DFT results

compound, space group, method, density [g/cc], E_hull (compound itself excluded from the hull) [meV per atom], cohesive energy per atom [eV per atom]
calcium mercury bromide (CaHgBr4), C2/m, r²SCAN+rVV10, 5.05, 21, 2.88